Task: estimate the rVV10 result for a sheet of S$_2$Sb in C2/m, #12 (1-layer).
Answer: electron affinity (EA) 4.22 eV

Q: What does optB88-vdW give for the (11-20) surface of KN3 in R-3m (6.2 Å film)?
A: The electron affinity (EA) is 0.81 eV.

Task: estimate the rVV10 result for a sheet of MoTe$_4$W in Cmm2, #35 (1-layer).
Answer: electron affinity (EA) 3.90 eV

Task: estimate the r²SCAN result for the Cd$_5$Se$_3$Te$_2$(0 1 0) surface in R3m, #160 (6.6 Å thick layer).
Answer: electron affinity (EA) 3.88 eV

Task: estimate the r²SCAN result for the Al$_3$AsInSb$_3$(0 1 0) surface in Cm, #8 (6.5 Å thick layer).
Answer: electron affinity (EA) 4.78 eV

Task: estimate the WC result for the Cd$_3$Mg$_2$S$_3$Te$_2$(11$\bar{2}$0) surface in R3m, #160 (4.3 Å thick layer).
Answer: electron affinity (EA) 3.12 eV

Task: estimate the r²SCAN result for the (110) surface of BaCaCdAsBi in Cmc21 (8.9 Å film).
Answer: electron affinity (EA) 2.46 eV

Q: What does mBEEF give for the AgPRb$_2$S$_4$(1 0 0) surface in P$\bar{1}$, #2 (11.5 Å thick layer)?
A: The electron affinity (EA) is 1.54 eV.

Task: estimate the LDA result for the (1 1 0) surface plane of ZnO (zinc(II) oxide) in I4/m, #87 (11.6 Å thick layer).
Answer: electron affinity (EA) 4.75 eV
Experimentally, ZnO (P63mc) has an electron affinity of 4.5 eV.

Q: What does HSE give for a sheet of HfSSe$_3$Ti?
A: The electron affinity (EA) is 5.20 eV.

Q: What does r²SCAN give for a (110) film of MgTe$_2$Zn (thickness ≈ 11 Å, Se substituted for the outermost Te)?
A: The electron affinity (EA) is 3.45 eV.

Q: What does HSE give for the PSr$_2$(11$\bar{2}$0) surface in R$\bar{3}$m, #166 (8.9 Å thick layer)?
A: The electron affinity (EA) is 2.42 eV.

Q: What does HSE give for the (010) surface of InGa4As5 in Cm (8.1 Å film)?
A: The electron affinity (EA) is 3.71 eV.

Task: estimate the optB86b-vdW result for the (1 1 0) surface plane of AgAt (silver astatide) in F$\bar{4}$3m, #216 (14.1 Å thick layer) (remark: doubtful: the cells may differ in a second way, such as a distortion that only some of them made, so their differences needn't come from the stated change).
Answer: electron affinity (EA) 4.74 eV

Task: estimate the r²SCAN result for the (1 0 0) surface plane of CsCaBr$_3$ (caesium calcium bromide) in Cmcm, #63 (4.3 Å thick layer).
Answer: electron affinity (EA) 2.25 eV

Q: What does HSE give for the (1 0 0) surface plane of Si (silicon) in C2/m, #12 (H-passivated thin film, t = 12.0 Å)?
A: The electron affinity (EA) is 3.47 eV.